Calculated properties

When the (100) surface of NbFe4B2 (Cmmm) (5.0 Å film) is calculated with HSE06 (remark: doubtful: it includes the strain energy of another functional's geometry), the surface energy per unit area is -0.14 J/m2.

We ran r2SCAN on Zr substituting for Y in CaYRh4Ge4 (P4/mmm) (1 in 4) and found that its energy of substitution is 1.26 eV.

When the ZrAsS(100) surface (Immm, orthorhombic) (5.4 Å film) is calculated with HSE06, the work function φ is 3.45 eV.

We ran r2SCAN on the (11-20) facet of scandium nickel antimonide (ScNi2Sb) (P6_3/mmc, hexagonal) (10.5 Å film) and found that its work function φ is 4.25 eV.